With r2SCAN+rVV10, we obtain for Bi4Ni3Sc6 [P-4m2, #115] (remark: the magnetic order is undecided) a net magnetization of 0.1 μ_B/atom.

Calculations on Fm-3m NaBr(110) on a R3m InGaZnO4(11-20) substrate with r2SCAN+rVV10 with HSE06 band edges yield a valence band offset of NaBr with respect to InGaZnO4 of 0.0428 eV and a conduction band offset of NaBr with respect to InGaZnO4 of 2.39 eV.

With r2SCAN+rVV10, we obtain for F-43m InP(100) on Pnnm OsP2(101) a work of separation of 2.27 J m⁻², a d_min (film–substrate) of 2.12 Å and a potential step due to the interface dipole of 0.677 eV.

Calculations on P-3m1 MgI2(01-11) on I-42d MgSiAs2(110) with r2SCAN+rVV10 yield a work of separation of 0.325 J m⁻², a d_min (film–substrate) of 2.65 Å and a potential step due to the interface dipole of 0.301 eV.

Calculations on Y2O3(110) covered by V(110) with r2SCAN+rVV10 (remark: this method failed a lab check: a work of adhesion's change between two substrates) yield a work of separation of 1.72 J m⁻², a work of adhesion (lesser of the work of separation and twice the metal surface energy) of 1.72 J m⁻² and an equilibrium contact angle of 114 °.

Calculations on an I4_1/amd YSi2(001)/Pm-3m SrTiO3(100) junction with r2SCAN+rVV10 (remark: this method failed a lab check: work of separation) yield a work of separation of 1.61 J m⁻².

Calculations on P-3m1 SnS2(0001) on a R-3m GeSb2Te4(0001) substrate with r2SCAN+rVV10 with HSE06 band edges yield a valence band offset of SnS2 with respect to GeSb2Te4 of -2.17 eV and a conduction band offset of SnS2 with respect to GeSb2Te4 of -0.118 eV.

With r2SCAN+rVV10, we obtain for P6/mmm ScB2(0001) on Fd-3m ZrMo2(111) a work of separation of 8.01 J m⁻², a d_min (film–substrate) of 2.37 Å and a contact potential difference Φ(ScB2) − Φ(ZrMo2) of 2.30 eV.